{"formula": "gallium monophosphide (GaP)", "case": "phosphorus vacancies, charge state +1, free-carrier scattering neglected, defect concentration 1 × 10²⁰ cm⁻³", "xc": "PBEsol (partly with r²SCAN force constants) + T-matrix and Boltzmann transport", "remark": "the same calculation in r2SCAN missed its lab check on dopants that give free carriers; the defect's scattering is probably a little low; a lower structure may have been missed; this charge state may not be the stable one; rough, as an atom is too loosely held to be harmonic", "lattice contribution to thermal conductivity at 300 K including boundary scattering with Lb = 20 nm [W/(m·K)]": 5.71, "lattice contribution to thermal conductivity at 300 K including boundary scattering with Lb = 100 nm [W/(m·K)]": 10.1, "lattice contribution to thermal conductivity at 300 K including boundary scattering with Lb = 1000 nm [W/(m·K)]": 13.7}
{"formula": "bond-breaking step CH₃OH* → CH₂OH* + H* on fluorine-precovered molybdenum (110), 10.7 F nm⁻²", "case": "supercell area of 1.12 nm²", "xc": "rev-vdW-DF2", "remark": "this method missed its lab check on clean surfaces' barriers; the layer rearranges into a lower form than its reference; the layer has a lower arrangement that the search missed; the barrier may be too high, as the path starts above the reactants' lowest state; counts from the reactant's rearranged layer; the top may be too high, as its layer is in a higher form than the reactant's", "Ea from the adsorbed reactant [eV]": 1.15}
{"formula": "rhombohedral IGZO (ZnInGaO₄)", "sg": "R3m, No. 160", "case": "Zr_{Zn} center, ordered structure, charge state +2, phonon-carrier scattering neglected, directionally averaged", "xc": "PBEsol (partly with r²SCAN force constants) + T-matrix and Boltzmann transport", "remark": "the same calculation in r2SCAN missed its lab check on dopants that give free carriers; the defect's scattering is probably a little low; the real, disordered material conducts heat much less well", "defect concentration nd that lowers κL by 10% at 300 K [per cm³]": 8.6e+19}
{"formula": "one Ag atom on free-standing monolayer 1H-MoSe2 with one Se vacancy in the upper face", "case": "where it lands from above, in a periodic sheet of 80 atoms", "xc": "HSE06+rVV10 on r²SCAN+rVV10 geometries", "E_HOMO − E_vac (atom side) [eV]": -5.15, "LUMO energy relative to the vacuum level on the atom's side [eV]": -4.22}
{"formula": "β-trisilicon tetranitride", "case": "V_{N}–Hᵢ center, charge +1, spin 1/2, on the N site with 3 Si at a mean 1.73 Å, about Cs symmetry, nucleus: N with 3 Si at 1.70 to 1.73 Å, 4.67 Å from the atom with the most spin", "xc": "HSE", "remark": "this charge is never the stable one", "smallest-magnitude principal value of the ¹⁴N hyperfine tensor [MHz]": 9.61, "¹⁴N principal hyperfine coupling constant (middle by magnitude) [MHz]": 9.77, "largest-magnitude principal component of the nitrogen-14 hyperfine interaction [MHz]": 15.2, "core-polarization correction to the ¹⁴N Fermi-contact hyperfine coupling [MHz]": -1.57}
{"formula": "the reaction SiHCH3* → SiCH3* + H* on Si-terminated tetragonal MoSi2(112)", "xc": "optB88-vdW//rev-vdW-DF2", "remark": "not checked against measurements; the surface itself rearranges", "reaction energy with each species adsorbed separately [eV]": -0.17}
{"formula": "a-InGaZnO (In:Ga:Zn = 2:2:1)", "case": "O atom (bonded to 1 In and 2 Ga at 1.88 to 2.18 Å), quenched structure 2, no defects", "xc": "LAK on r²SCAN geometries", "remark": "such values missed their lab check; a learned potential made the glass", "¹⁷O NMR quadrupolar coupling parameter C_Q [MHz]": -4.15}
{"formula": "reaction Mo((CH3)3CN)2(N(CH3)2)2(NH2)* → Mo((CH3)3CN)2(N(CH3)2)(NH2)* + N(CH3)2* on Mo/N-terminated β-Mo2N(001)", "xc": "optB88-vdW//rev-vdW-DF2", "remark": "this method puts whole depositions too far uphill", "reaction energy with each species adsorbed separately [eV]": -1.88}
{"formula": "alpha-zirconium monosilicide", "case": "relaxed using the r2SCAN functional, b the shortest axis and a the longest", "xc": "PBEsol + Boltzmann transport with a constant mean free path", "remark": "the same calculation in r2SCAN missed its lab check; a component's sign depends on the scattering that is assumed", "ordinary RH at 295 K (H ∥ a, low-field limit, negative if electron-like) [×10⁻¹⁰ m³/C]": -6.79, "low-field ordinary Hall constant at 295 K for a field applied along the b direction (positive if hole-like) [×10⁻¹⁰ m³/C]": -18.5, "295 K low-field ordinary Hall coefficient (B along c, electrons negative, holes positive) [×10⁻¹⁰ m³/C]": -1.16, "ordinary Hall effect (OHE) coefficient averaged over orientations at 295 K (weak field, negative for electrons) [×10⁻¹⁰ m³/C]": -8.82}
{"formula": "gallium mononitride (GaN)", "case": "Cu_{Ga} center, charge 0, spin 1, about Cs symmetry, nucleus: Ga with 4 N at 1.94 to 1.95 Å, 3.23 Å from the atom with the most spin, mean of 2 alike", "xc": "HSE", "⁶⁹Ga quadrupolar coupling constant CQ [MHz]": -3.67, "η_EFG": 0.67, "Voronoi atomic spin population ρ [electrons]": 0.000, "integrated s spin density inside the atomic PAW sphere [electrons]": -0.003, "site-projected net spin of p character (PAW sphere) [electrons]": -0.003, "integrated d spin density inside the atomic PAW sphere [electrons]": 0.005}
{"formula": "removal of one neutral fluorine atom from CF₂I⁺ in vacuum to leave CFI⁺", "xc": "ωB97M-V//ωB97X-D3(BJ)", "remark": "not checked against measurements", "reaction energy for dissociation at 0 K [eV]": 5.45}
{"formula": "interstitial oxygen in an m-ZrO₂(010) stack contacted on both sides by TiN(001) electrodes, with an O excess of 5.5 nm⁻²", "case": "1.8 Å from the outermost electrode layer at interface 2, areal density 9.2×10¹³ cm⁻²", "xc": "GGA-PBEsol", "remark": "one site in one model; the defect moves or rebonds away from this site", "number of electrons transferred from the defect to the electrode (Bader)": -0.83, "net atomic charge of O from Bader analysis [e]": -1.05}
{"formula": "PtAl2", "sg": "Fm-3m", "case": "N trapped at a vacancy of Pt, N next to 4 Al, including the vacancy's formation, N taken from N2 gas, removed Pt referred to the pure element", "xc": "RPBE on rescaled r²SCAN geometries", "remark": "not checked against measurements", "solution energy without ZPE correction [eV]": 2.68, "E_sol incl. r2SCAN ZPE [eV]": 2.69}
{"formula": "cubic IrAl", "sg": "Pm3̄m, No. 221", "case": "Ir_{Al} center", "xc": "r²SCAN", "relaxation volume in a 108-site supercell [Å3]": 4.0, "net atomic charge of antisite Ir from Bader analysis [e]": -0.47}
{"formula": "one W atom on free-standing pristine monolayer 1H-WSe2, at 2% biaxial tension", "xc": "rev-vdW-DF2 on r²SCAN+rVV10 geometries", "remark": "not checked against measurements; the top is a crossing of two electronic states; a trap on the path costs more to leave; assumes that the spin changes freely", "cross-layer diffusion barrier starting at the landing site [eV]": 0.13}
{"formula": "CHCHCCHCHC(a) → CCHCHCCHC(a) + H(a) on the Co(0001) facet", "xc": "r²SCAN+rVV10//rev-vdW-DF2", "remark": "the same calculation in rev-vdW-DF2 missed its lab check; its magnetic state may differ from rev-vdW-DF2's", "Ea from the adsorbed reactant [eV]": 0.76}
{"formula": "zincblende SiGe", "case": "Mnᵢ center, ordered alloy, total magnetic moment 4 μB for q = +1 and 3 μB for q = 0", "xc": "HISS", "remark": "the spin is unsure; one charge would lose its carrier to a band; the carrier changes its orbital on the way; from an extrapolated curve; such barriers missed their lab check, and real ones can be far lower", "Eb,n (classical, CC diagram, q = +1 before capture) [eV]": 0.03, "non-radiative electron-capture barrier by Marcus theory, starting from charge state +1 [eV]": 0.03}
{"formula": "Cu vacancy on Al/Cu-terminated D513 Cu2Al3(10-10)", "case": "most stable termination, unreconstructed", "xc": "RPBE + transition-state theory with r²SCAN vibrations", "remark": "the same calculation in r2SCAN missed its lab check on pure metals' adatoms; its lowest form is Cu vacancy plus Al on Cu's site plus Cu on Al's site; this ideal face wouldn't be stable in equilibrium", "log10 D_defect (cm²/s) at 300 °C, ⊥ [010]": -9.4}
{"formula": "near-interface oxygen vacancy in a-SiO₂/a-InGaZnO₄", "case": "within a-SiO₂, 5.6 Å beyond interface 2, first shell of 2 Si", "xc": "HSE", "remark": "one site in one model", "total spin moment in charge state 0 [Bohr magnetons]": 0.00, "closest Si–Si distance across the vacancy at charge 0 [Å]": 2.35}
{"formula": "CH3CHCHC(CH3)O adsorbed on Al/Rh-terminated RhAl(110)", "xc": "optB88-vdW//rev-vdW-DF2", "remark": "the same calculation in rev-vdW-DF2 missed its lab check", "adsorption energy ΔE_ads (exothermic negative) [eV]": -1.72, "formation energy (gas-phase references: CH₄, H₂O, H₂) [eV]": 3.59}
{"formula": "Cl on the Ni site at the (011) twin boundary in MnP-type NiSi", "case": "1 solute atom per 0.66 nm²", "xc": "r²SCAN", "remark": "not checked against measurements; a lower, rearranged form isn't counted", "solute-induced change in the work of separation per solute atom in the Rice-Wang model, lowest-energy site on either fracture surface (negative = embrittling) [eV]": -5.09, "change in work of separation per unit area (solute at its most stable site on either fracture surface) [J/m²]": -1.23, "fracture-surface segregation energy, lowest over the sites of both surfaces, relative to substitutional solute in bulk NiSi (negative = attractive) [eV]": -5.81}
{"formula": "monoclinic HfO2", "sg": "P21/c", "case": "Ti on Hf's site next to a vacancy of O, charge +1, spin 1/2, on the O site with 3 Hf at a mean 2.08 Å, about C1 symmetry, nucleus: Hf with 7 O at 2.06 to 2.27 Å, 3.32 Å from the atom with the most spin", "xc": "r²SCAN on HSE06 geometries", "remark": "hardly checked against measurements for such a metal; the isotropic part lacks core polarization", "isotropic hyperfine coupling constant of ¹⁷⁷Hf [MHz]": 13.6, "axial part (A∥ − A_iso)/2 of the ¹⁷⁷Hf hyperfine tensor [MHz]": 0.38}
{"formula": "an isolated pair of neutral Si and La atoms", "case": "lowest electronic state found, classical scattering by the repulsive part of the potential, by centre-of-mass energy", "xc": "scalar-relativistic CCSD(T)", "remark": "not checked against measurements; less sure, as one determinant describes the pair poorly", "transport cross-section σtr at E = 100 eV [Å²]": 4.62, "transport cross-section σtr at E = 300 eV [Å²]": 2.65}
{"formula": "precursor complex for the gas-phase MoOCl₃ + SiH₂ → MoO(SiH₂Cl)Cl₂ insertion", "case": "in the doublet electronic state", "xc": "ωB97X-D3(BJ)", "Mo-Cl internuclear distance for the bond broken in going from reactants to products [Å]": 2.42, "MBO of the Mo–Cl bond that breaks in the reaction": 0.56, "r(Mo–Si) for the bond made in the reaction [Å]": 3.66, "Mo–Si Mayer BO (bond made in the reaction)": 0.04, "r(Si–Cl) for the bond made in the reaction [Å]": 2.18, "Si–Cl Mayer BO (bond made in the reaction)": 0.81}
{"formula": "α-cristobalite SiO₂(101) with 4.9 F atoms per nm²", "case": "etch step (*O)3SiF + CF3(g) → (*O)2SiF• + *OCF3 (CF3• breaking the Si-O back bond, from the O side), 1.63 nm² supercell", "xc": "rev-vdW-DF2//r²SCAN+rVV10", "remark": "not checked against measurements", "adsorption energy of the reactant in the initial state, negative when bound [eV]": -0.15, "product energy relative to the isolated reactants, at the most favourable site found [eV]": 1.51}
{"formula": "CHCHCHCHCHCHO(a) → CHCHCHCHCHCO(a) + H(a) on the Rh(111) facet", "xc": "rev-vdW-DF2", "transition-state C–H bond length for the bond being broken [Å]": 1.49, "abs(ν_imag) at the TS, rigid slab [1/cm]": 655, "total net Bader charge of the adsorbed species in the TS geometry [e]": -0.69, "change in forward activation energy on including zero-point energy [eV]": -0.21}
{"formula": "Si–F hydrolysis of Si(OH)₃-F (aqueous, NH₃-assisted)", "case": "3 additional explicit H₂O, etchant at 1 mol L⁻¹, associative reaction path", "xc": "LC-ωPBE-D3(BJ)/SMD//B3LYP-D4", "remark": "this method missed its lab check; the change with temperature is unreliable", "log10 k (Eyring, per bond, k in s⁻¹, 80 °C, 1 M etchant)": 5.3}
{"formula": "polar Pca2₁ phase of HfO₂ with 6.25 cat.% Ti", "case": "coherent with the (111) plane of the polar phase at 0% biaxial strain, in its own most stable orientation, one SQS supercell (Hf₃₀Ti₂O₆₄)", "xc": "r²SCAN+rVV10", "average Bader charge per Ti atom [e]": 2.36, "average Bader charge per Hf atom [e]": 2.73, "average Bader charge per O atom [e]": -1.35}
{"formula": "the gas-phase dissociative electron attachment e⁻ + Zr(CH2SiMe3)Cl3 → Zr(CH2SiMe3)Cl2 + Cl⁻", "xc": "ωB97M-V//ωB97X-D3(BJ)", "remark": "not checked against measurements", "thermochemical reaction threshold ΔE(0 K) [eV]": 1.53}
{"formula": "Ti-substituted β-Ga₂O₃ (C2/m, Ti on Ga sites, Ti/(Ti+Ga) = 4.17 at.%, 1.6×10²¹ cm⁻³)", "case": "periodically repeated neutral dopants, site with 6 O neighbors and point symmetry m, r2SCAN lattice constants of the pristine host, no SOC", "xc": "TASK on r²SCAN geometries", "remark": "not checked against measurements", "mean energy of the second-lowest majority-spin Ti d level in the conduction band (above the valence band edge) [eV]": 7.08, "bottom of the second-lowest majority-spin Ti d level in the conduction band (above the valence band edge) [eV]": 6.67, "top of the second-lowest majority-spin Ti d level in the conduction band (above the valence band edge) [eV]": 7.60, "filling of the second-lowest majority-spin Ti d level in the conduction band [%]": 0.0, "share on Ti of the second-lowest majority-spin Ti d level in the conduction band [%]": 47}
{"formula": "cubic Mo₃Al(110)", "sg": "Pm3̄n, No. 223", "case": "outer planes as cut: Mo2/Al2/Mo2/Mo2 at depths of 0.0/0.9/1.8/2.6 Å", "xc": "r²SCAN+rVV10//rev-vdW-DF2", "remark": "not checked against measurements", "specific surface energy (at mid-range chemical potentials) [J/m²]": 3.2}
{"formula": "gas-phase dissociative electron attachment e⁻ + YCl2(NEtMe) → YCl(NEtMe) + Cl⁻", "xc": "PBE0-D3(BJ)//ωB97X-D3(BJ)", "remark": "not checked against measurements", "thermochemical reaction threshold ΔE(0 K) [eV]": 1.78}